Crystal, System, Functional, Remark, Result
amorphous SiO2 with 4.1 OH per nm², "Mo(CO)6 adsorbed on a full inhibitor layer of methanesulfonic acid (bound by MeSO3H + OH* → CH3SO3* + H2O; 3.4 per nm²), 1.45 nm² cell", transition-state theory on optB88-vdW//r2SCAN+rVV10, not checked against measurements; one patch of a glass that a learned potential made; the slab has a lower form; with estimated vibrations, Arrhenius parameter Ea of molecular desorption at 250 °C 0.67 eV; common logarithm of k_des in s⁻¹ for the molecularly adsorbed species leaving intact at 150 °C 8.4; common logarithm of k_des in s⁻¹ for the molecularly adsorbed species leaving intact at 250 °C 10.0; common logarithm of k_des in s⁻¹ for the molecularly adsorbed species leaving intact at 350 °C 11.0
"amorphous Si₃N₄, surface groups: 4.3 NH₂/nm² + 4.3 NH/nm²", "MoO2Cl2 adsorbed on a full inhibitor layer of 1,2,4-triazole (bound by triazole + NH2* → C2H2N3* + NH3; 3.4 per nm²), less one molecule per cell,, 1.16 nm² cell", transition-state theory on rev-vdW-DF2//r2SCAN+rVV10, not checked against measurements; one patch of a glass that a learned potential made; the slab has a lower form; with estimated vibrations, Arrhenius parameter Ea of molecular desorption at 400 °C 1.26 eV; common logarithm of k_des in s⁻¹ for the molecularly adsorbed species leaving intact at 250 °C 6.0; common logarithm of k_des in s⁻¹ for the molecularly adsorbed species leaving intact at 400 °C 8.7; common logarithm of k_des in s⁻¹ for the molecularly adsorbed species leaving intact at 550 °C 10.4
clean W(110) surface, "tricarbonyl(cycloheptatriene)molybdenum adsorbed on a full inhibitor layer of 3-hexyne (bound by hexyne → C6H9* + ½ H2; 3.4 per nm²), less one molecule per cell,, 1.48 nm² cell", transition-state theory on optB88-vdW//r2SCAN+rVV10, not checked against measurements; it binds more strongly between the inhibitors; with estimated vibrations, Arrhenius parameter Ea of molecular desorption at 250 °C 1.08 eV; common logarithm of k_des in s⁻¹ for the molecularly adsorbed species leaving intact at 150 °C 9.2; common logarithm of k_des in s⁻¹ for the molecularly adsorbed species leaving intact at 250 °C 11.7